Calculated properties

Al₂LaY (P4/mmm, tetragonal), Cd_Al, on 1 of 16 sublattice sites by LDA (remark: doubtful: it includes the strain energy of another functional's geometry) => substitution energy 0.07 eV
stannite-type silver zinc tin sulfide, W_Sn, on 1 of 4 sublattice sites by HSE06 (remark: doubtful: it includes the strain energy of another functional's geometry) => substitution energy 1.40 eV